We ran SevenNet-l3i5 (machine-learned potential) on a Ni substitutional on Cu in CuAu2 (P-3m1) (1 in 9) and found that its substitutional energy is 0.4 eV.
We ran PBEsol on Al4Ga3In3Sb10 (Pm) and found that its E_f is -0.1 eV atom⁻¹.
We ran PBE+D3(BJ) on a sheet of 14H-CdI2 (1 layer) and found that its EA is 3.8 eV.
We ran PBEsol on an Al substitutional on Zn (site 3 of 3) in Zn3CoO4 (Pm) (1 in 12) and found that its lattice constant a is 5.213 angstrom, its lattice constant b is 3.198 angstrom, its c is 5.584 angstrom, its mean dopant-site bond length (CN = 4) is 1.800 angstrom and its ΔV/V (per-atom volumes) is -0.327 %.
We ran HSE06@PBE on InAlGa2O6 (R3) and found that its theoretical max. energy gap near EF is 4.344 eV and its theoretical E_gap (HOMO-LUMO) is 4.344 eV.
We ran PBE+D3 on the (11-20) face of ordered In0.5Ga0.5Bi (P3m1) (9.4 Å film) and found that its theoretical E_gap is 0.5 eV.
When the (11-20) surface of CdHgSSe (P3m1) (6.3 Å film) is calculated with HSE06, the EA is 3.8 eV.
We ran GLLB-SC on a sheet of Zr4SeS7 and found that its theoretical E_gap is 2.2 eV.
When a B substitutional on Zn (site 3 of 5) in 15R-ZnS (20% B) is calculated with SCAN (remark: doubtful: the moment doesn't fit the electron count, so bands are partly filled on this k-mesh), the total magnetization of the cell is 0.625 Bohr magnetons and the largest local magnetic moment (spin contribution) is 0.269 Bohr magnetons.
We ran PBE on the (10-10) face of Zr2TiN3 (P-3m1) (11.0 Å film) and found that its mean nearest-neighbour distance is 2.121 angstrom, its height difference between the highest and lowest nuclei in the film is 9.796 angstrom and its closest atom–atom distance is 1.930 angstrom.
When the (110) face of Ga2InAs3 (Cmc2_1) (12.0 Å film) is calculated with PBE+D3(BJ), the theoretical E_gap is 1.0 eV.
We ran PBE on ordered Ga0.5Sc0.5N (P-4m2) and found that its lattice constant a is 3.345 angstrom and its c is 4.717 angstrom.